Simulation summary

ZnAuMg2 (P2_1/m, no. 11); r²SCAN; elastic constant (C46): 2.9 GPa
Al2Ba3Sb4 (Pnma, no. 62); r²SCAN+rVV10; elastic constant (C11): 50.2 GPa; elastic constant (C12): 20.6 GPa; elastic constant (C13): 23.7 GPa; elastic constant (C22): 50.4 GPa; elastic constant (C23): 22.0 GPa; elastic constant (C33): 65.0 GPa
Sr6Co3ScO12 (P1); r²SCAN+U; elastic constant (C11): 209 GPa; elastic constant (C12): 95.0 GPa; elastic constant (C13): 89.9 GPa; elastic constant (C22): 200 GPa; elastic constant (C23): 98.8 GPa; elastic constant (C33): 205 GPa
Na2FeU2(C2O4)6·4H2O (P-1, no. 2); r²SCAN+U; elastic constant (C24): 5.1 GPa; elastic constant (C25): -1.6 GPa; elastic constant (C26): -4.9 GPa; elastic constant (C34): 1.4 GPa; elastic constant (C35): -3.4 GPa; elastic constant (C36): -7.7 GPa
Ta2NiMg2O8 (C2/c, no. 15); r²SCAN+U; elastic constant (C11): 249 GPa; elastic constant (C12): 110 GPa; elastic constant (C13): 103 GPa; elastic constant (C22): 269 GPa; elastic constant (C23): 114 GPa; elastic constant (C33): 295 GPa
AgMn2S4 (P2/m); r²SCAN; elastic constant (C46): 3.2 GPa
In5LaCa4 (P4/mmm, no. 123); r²SCAN; elastic constant (C11): 52.9 GPa; elastic constant (C12): 31.1 GPa; elastic constant (C13): 35.9 GPa; elastic constant (C33): 50.7 GPa; elastic constant (C44): 39.2 GPa; elastic constant (C66): 41.2 GPa
Sm3AuO6 (P-1); r²SCAN; elastic constant (C44): 54.4 GPa; elastic constant (C55): 76.9 GPa; elastic constant (C66): 55.6 GPa; elastic constant (C14): 6.3 GPa; elastic constant (C15): -10.9 GPa; elastic constant (C16): -6.3 GPa